| Formula | Symmetry | Method | Distance to the next valence band of its spin [eV] |
|---|---|---|---|
| Tl2Cr2GeSe6 | C2/m | r²SCAN+rVV10 | 0.08 |